Within optB88-vdW//r2SCAN+rVV10, the reaction C4H12NSi* + H2 → C4H13NSi + H* at a full inhibitor layer of bis(dimethylamino)dimethylsilane (bound by SiMe2(NMe2)2 + H* → SiC4H12N* + C2H7N; 0.7 per nm²) on model SiOCH: methylated a-SiO₂, 2.8 Si-CH₃ nm⁻², 1.4 OH nm⁻² (slab cell with a surface area of 1.45 nm²) (remark: r2SCAN+rVV10 missed its lab check on layers' densities and losses; one patch of a glass that a learned potential made; the slab may have a lower form) is found to have an activation barrier (from the adsorbed state) of 2.56 eV, a transition-state energy (relative to the separated reactants) of 2.48 eV, a reaction energy (from the separated reactants to the adsorbed products) of 1.07 eV, a reaction energy (from the separated reactants to the separated products) of 1.80 eV and a desorption energy of the gaseous product of 0.73 eV.
Within HSE06-D3(BJ)//r2SCAN+rVV10, the reaction Si-H* + ZrCl4 → Si-ZrCl3* + HCl (ligand exchange on a hydrogen-ended surface) on Si(111) with each surface Si atom capped by one hydrogen atom (lateral cell size 1.15 nm²) (remark: not checked against measurements) is found to have an activation barrier (from the adsorbed state) of 1.90 eV, a transition-state energy (relative to the separated reactants) of 1.31 eV, a reverse barrier (from the adsorbed products) of 0.36 eV and an overall barrier (largest rise from any state to a later one, desorption included) of 1.90 eV.